When the (101) surface of MgHgSi2P4 (space group I-4) is calculated with r²SCAN (remark: may be polar), the surface energy σ is 0.96 J/m². We ran r²SCAN+rVV10 on the (110) surface of Zn5Te4Se (space group Imm2) and found that its surface energy σ is 0.61 J/m². We ran r²SCAN+rVV10 on the (111) surface of double perovskite Sr2ScNbO6 (space group P2_1/c) and found that its surface energy σ is 1.55 J/m². We ran r²SCAN+rVV10 on the (100) surface of HgZn3Se4 (space group Pmn2_1) and found that its surface energy σ is 0.43 J/m². We ran r²SCAN on the (010) surface of Na2ZnBr4 (space group Pnma) and found that its surface energy σ is 0.21 J/m². When the (10-11) surface of SrAgGe (space group P-6m2) is calculated with r²SCAN, the surface energy σ is 0.50 J/m². When the (100) surface of Ag3TaTe4 (space group P-43m) is calculated with r²SCAN+rVV10 (remark: may be polar), the surface energy σ is 0.49 J/m². We ran r²SCAN+rVV10 on the (20-1) surface of Y6C2N (space group C2/m) and found that its surface energy σ is 0.99 J/m².